Computed values

Formula, Space group, Case, Theory, Electronic density of states near the Fermi level (within about 0.4 eV) [states/eV per atom]
PtPd17Te12, Amm2, -, HSE, 0.434
GaZr4PN2, P-6m2, "neutral phosphorus vacancy, 32-atom cell", r2SCAN+SOC, 0.344